First-principles data

MIM structure with a monoclinic ZrO₂(010) dielectric, TiN(001) electrodes and 5.5 × 10¹⁴ cm⁻² of excess O, O atom (bonded to 3 Zr at 2.10 to 2.26 Å and 1 Y at 2.25 Å; bonded to the added Y; 4.5 Å into the monoclinic ZrO2(010) from the electrode's outer plane) at Y on Zr's site (2.9 Å into the monoclinic ZrO2(010) from the electrode's outer plane) in a stack / LAK ΔSCF on r2SCAN geometries (remark: atoms' shifts narrowly missed their lab check; one small model of the interface) / core-level O 1s binding-energy shift (relative to the same atom without the defect): -0.12 eV
the reaction AlH3(N(CH3)3)* → AlH3* + N(CH3)3* on Al/Co-terminated CoAl(110) precovered with 3.3 PF3 per nm², 0.91 nm² cell / RPBE//rev-vdW-DF2 (remark: no saddle, and the path may rise further) / energy of the proposed path's top above the adsorbed reactant: 0.36 eV / energy of the proposed path's top relative to the gas-phase reactant: -1.63 eV